Simulation summary

1. BrCl₅Cs₂Os in I4mm, (100) facet, 10.9 Å slab: DFT-HSE06 electron affinity 4.93 eV